First-principles data

Compound & System & Functional & Remark & Length of the newly formed Si-Cl bond in the product [Å] \\
\hline
Si(111), with one H on each top Si atom & etch step Cl(g) → Cl (on the site's own Si), with none of the surface's bonds parted (the first reaction of Cl• near the Si-Si back bond of (*Si)3SiCl), 1.15 nm² cell & r2SCAN+rVV10 & its electronic state is in doubt & 2.20 \\